Simulation summary

r2SCAN+rVV10 predicts that NaTl2SnCl5 in Cmc2_1 has a heat of formation of -1.36 eV atom⁻¹.
r2SCAN gives Co3Ge4 in C2/m a single-crystal elastic constant C46 of 16.5 GPa.